{"formula": "Ba4Fe2Te5I4", "sg": "I4/m, No. 87", "xc": "r2SCAN+rVV10", "net magnetic moment μ [Bohr magnetons per atom]": 0.00}
{"formula": "FeSc2S4", "sg": "Fd-3m, No. 227", "xc": "GGA-PBE", "net magnetic moment μ [Bohr magnetons per atom]": 0.00}
{"formula": "LaRhTl2", "sg": "Cmcm, No. 63", "xc": "GGA-PBE", "net magnetic moment μ [Bohr magnetons per atom]": 0.00}
{"formula": "RaIr4B4", "sg": "P42/n", "xc": "r²SCAN", "net magnetic moment μ [Bohr magnetons per atom]": 0.00}
{"formula": "PdSbO4", "sg": "Cmmm, No. 65", "xc": "r²SCAN", "net magnetic moment μ [Bohr magnetons per atom]": 0.00}
{"formula": "NaOH (sodium hydroxide)", "sg": "Pbcm, No. 57", "xc": "r2SCAN+D3", "net magnetic moment μ [Bohr magnetons per atom]": 0.00}
{"formula": "LiHf2AsSe3", "sg": "P-1, No. 2", "xc": "r²SCAN", "net magnetic moment μ [Bohr magnetons per atom]": 0.00}
{"formula": "IrO2F2", "sg": "Cc", "xc": "r²SCAN", "net magnetic moment μ [Bohr magnetons per atom]": 0.00}